| Compound | Space group | Theory | Result |
|---|---|---|---|
| tetragonal Cs3Tl2Br5Cl2 | I4/mmm | r²SCAN+rVV10 | unscreened free-carrier plasma energy ħω_p 2.36 eV; smallest principal Drude plasma energy ħω_p 0.08 eV; lowest plasmon energy ħω_pl 1.45 eV; interband transition threshold 2.13 eV; width of the transparency window above the plasmon 0.68 eV; solar absorptivity of the opaque material 73 % |
| tetragonal Hf2CoZn | P4/mmm | r²SCAN | unscreened free-carrier plasma energy ħω_p 3.12 eV; lowest plasmon energy ħω_pl 16.08 eV; solar absorptivity of the opaque material 48 %; VLT (10 nm film) 24 %; mean imaginary part of the interband dielectric function from 800 to 2500 nm 20 |
| rhombohedral Li8HgAl2 | R-3m | r²SCAN | unscreened free-carrier plasma energy ħω_p 5.57 eV; smallest principal Drude plasma energy ħω_p 5.32 eV; lowest plasmon energy ħω_pl 2.58 eV; width of the transparency window above the plasmon 0.00 eV; negative of the ratio of the real to the imaginary part of the permittivity at 633 nm 3.0; solar absorptivity of the opaque material 25 % |
| tetragonal La2Cu3ZnGa4 | P-4m2 | r²SCAN | unscreened free-carrier plasma energy ħω_p 4.89 eV; smallest principal Drude plasma energy ħω_p 4.21 eV; lowest plasmon energy ħω_pl 13.30 eV; negative of the ratio of the real to the imaginary part of the permittivity at 633 nm 0.22; solar absorptivity of the opaque material 38 %; VLT (10 nm film) 30 % |